Computed values

When Y2Nb2C3 (C2/m) is calculated with r2SCAN, the average Y Bader charge is 1.73 e, the average Nb Bader charge is 1.22 e and the average C Bader charge is -1.96 e.
We ran r2SCAN on Y6Pt2In (Immm) and found that its mean Bader atomic volume of yttrium is 21.4 Å3, its mean Bader atomic volume of platinum is 34.5 Å3 and its mean Bader atomic volume of indium is 45.3 Å3.
When Ti6NiP2 (P-62m) is calculated with r2SCAN, the bulk elastic modulus is 160 GPa.
When AgAu5 (Amm2) is calculated with r2SCAN, the silver 4d occupation number per atom is 9.9, the band center ε_4d − E_F of occupied Ag states is -4.59 eV, the gold 5d occupation number per atom is 9.8 and the band center ε_5d − E_F of occupied Au states is -4.25 eV.